crystal  space group  case  functional  remark  result
La2FeAlO6  R-3  neutral H in an interstitial position (H_{i}), 40-atom simulation cell  HSE06  not the ground state  calculated widest gap near the Fermi level 1.254 eV; calculated gap between filled and empty levels 0.556 eV; net spin moment of the cell 19 μB; largest spin moment on one atom 4.152 μB
Ti4SiCN  Cmc21  -  HSEsol  -  volume 12 Å³/atom
Ca6SnO8  Fm-3m  Fe substituting for Sn, 1 in 4  SCAN+rVV10  doubtful: it includes the strain energy of another functional's geometry  substitution energy 1.9 eV
Cs2PdH6  Fm-3m  -  HSE06  -  calculated band gap 4.4 eV
KNaSr2Br6  R3  -  PBEsol  -  elastic constant C33 22.64 GPa; elastic constant C44 7.77 GPa; Poisson's ratio (Hill average) 0.356; longitudinal speed of sound in a polycrystal 2.826 km/s; transverse speed of sound in a polycrystal 1.337 km/s; elastic Debye temperature 136.3 K
LaRuRhAs2  I-4m2  neutral vacancy on the Rh sublattice (V_{Rh}), vs. pure elements, 25 atoms/cell  r²SCAN-L  doubtful: it includes the strain energy of another functional's geometry  formation energy 0.6 eV
LaRhGe  C2/m  (010) face, 8.8 Å thick layer  PBEsol  -  density of states within about 0.2 eV of the Fermi level 0.758 states/eV per atom
ScMnRuSi2  I-4m2  neutral vacancy on the Si sublattice (V_{Si}), vs. pure elements, 25 atoms/cell  PBEsol  -  formation energy 3.4 eV
NbRu3Ge2  P4/mmm  (110) face, 4.2 Å thick layer  rev-vdW-DF2  -  density of states within about 0.2 eV of the Fermi level 1.048 states/eV per atom
SnGe2  I41/amd  As on the Sn site (As_{Sn}), site fraction 1/10  N12  -  density of states within about 0.4 eV of the Fermi level 0.149 states/eV per atom
BaGa2Se2Te2  Cccm  -  HSE06  -  calculated widest gap near the Fermi level 1.880 eV; calculated gap between filled and empty levels 1.880 eV
Sr2SnO4  P42/ncm  -  LDA  doubtful: it includes the strain energy of another functional's geometry  formation energy -2.8 eV/atom
MgCd5S2Se4  R3  neutral vacancy on the S sublattice (V_{S}) (next to 4 Cd), 24-atom simulation cell  B3LYP  -  calculated widest gap near the Fermi level 2.405 eV; calculated gap between filled and empty levels 2.405 eV
IrRh2Ni2Al5  R3m  -  r2SCAN  -  volume 13 Å³/atom
CaTi2In3Ga  Fmm2  -  PBEsol  -  density of states within about 0.4 eV of the Fermi level 0.814 states/eV per atom; shear modulus (Hill average) 45.54 GPa; Young's modulus (Hill average) 114.6 GPa; highest zone-centre vibration of the computed cell 239.8 cm⁻¹; energy of mixing from CaTi2Ga4 and CaTi2In4 in the I4/mmm structure 16.64 meV/atom; Poisson's ratio (Hill average) 0.259
Sc2InAlC  P4/mmm  -  SevenNet-l3i5 (machine-learned potential)  -  shear modulus (Hill average) 51.42 GPa; Young's modulus (Hill average) 132.4 GPa; elastic constant C11 204.5 GPa; elastic constant C12 21.09 GPa; elastic constant C13 76.20 GPa; elastic constant C33 184.1 GPa
SnSe2  -  2D sheet  HSE06@PBE  -  ionization potential 6.5 eV
ScPtNiGa  P-6m2  (11-20) surface, 4.1 Å film  PBEsol  -  density of states within about 0.2 eV of the Fermi level 0.630 states/eV per atom
Co3Ga2  P4/mmm  -  PBEsol  -  lattice constant a 2.802 Å; lattice constant c 14.38 Å; density 9.300 g/cm³; mean distance to the nearest neighbour 2.441 Å; shortest distance between two atoms 2.418 Å
Sn3ZnO4  Amm2  -  rVV10  -  hole mass (harmonic mean over directions) 0.929 m_e; shear modulus (Hill average) 17.40 GPa; Young's modulus (Hill average) 44.25 GPa; Poisson's ratio (Hill average) 0.272
Ru2Ni3Cu2  R3m  -  MACE-MPA-0 (machine-learned potential)  -  lowest optical phonon at the zone centre (negative if imaginary) 57.18 cm⁻¹
Ca2Ru3CoGe4  P-4m2  Os on the Ru site (Os_{Ru}) (site 1 of 3), site fraction 1/9  HSE06  -  density of states within about 0.4 eV of the Fermi level 0.342 states/eV per atom
U2SbN2  I4/mmm  (101) face, 10.9 Å thick layer  PBEsol  -  magnetic moment 0.6 μB/atom
FrLiZnSe2  I-4m2  -  PBEsol  -  bulk modulus 29 GPa
NbPtS2Se2  Pm  2D sheet, 2-layer slab  r²SCAN+D3(BJ)+SOC  -  density of states within about 0.2 eV of the Fermi level 0.527 states/eV per atom
Mg3La3PdAu2  P-62m  (10-10) face, 6.7 Å thick layer  r²SCAN+SOC  -  density of states within about 0.2 eV of the Fermi level 0.793 states/eV per atom
Ta3Ag2  I4/mmm  -  r²SCAN-L  -  calculated band gap 0.0 eV
ordered Sn0.25Ge0.75  Cmcm  -  HSE06  doubtful: it includes the strain energy of another functional's geometry  formation energy 0.0 eV/atom
CuBSe2  Pna21  (010) face, 7.3 Å thick layer  PBEsol  -  surface energy 0.3 J/m2
hexagonal ZnTe  P63mc  Fe on the Zn site (Fe_{Zn}), site fraction 1/18  r2SCAN  -  lattice constant a 4.313 Å; lattice constant c 7.100 Å; mean distance from the doped site to its 4 nearest neighbours 2.638 Å; change in volume per atom 0.019 %
GeS2  Fdd2  (100) face, 6.4 Å thick layer  r2SCAN  -  surface energy 0.5 J/m2
CaV2O5  Cmcm  -  r²SCAN+D3(BJ)  -  formation energy -2.8 eV/atom